DFT results

Compound, System, Theory, Remark, Result
"W/o-Hf0.5Zr0.5O2/W stack in short circuit ((001)-oriented Pca2_1 film, (110)-oriented metal)", "8 cation planes thick, ordered alloy, bcc W strained to fit the film, abrupt single-domain model, polarization counted from cubic fluorite, with Zr in place of all the outermost cations at its top interface, polarized toward the top interface, at the interface that the polarization points away from", r2SCAN+rVV10, not checked against measurements, distance between the film's outermost cation plane and the first electrode plane 2.80 Å; buckling Δz of the first electrode plane 0.24 Å; areal charge density σ of the nearer electrode half from Bader analysis 3.29 e/nm²; mean Bader charge q_Bader of the film's outermost O -1.26 e; maximum protrusion of film oxygen beyond the film's outermost cations 1.50 Å
"InGaZnO4:Br (R3m, 6.25% substitution on the O site, [Br] = 3.1×10²¹ cm⁻³)", "Ga and Zn in separate layers, periodic neutral dopants, site beside 1 Ga and 3 Zn, undoped r2SCAN lattice, site symmetry 3m, no SOC", DFT (r2SCAN), the same calculation in HSE06 missed its lab check; the structure may be peculiar to so small a cell, cc component of the optical mass tensor for undoped host bands rigidly filled to the same electron density 1.01 m_0; rigid-band optical mass m*_opt perpendicular to c of the undoped crystal at matched electron density 0.561 m_0